Ag9Al2Ca (I4_1/amd, tetragonal), neutral Ca vacancy defect (v_Ca); r2SCAN meta-GGA; M_tot(with vacancy) − M_tot(pristine) 0.00 μ_B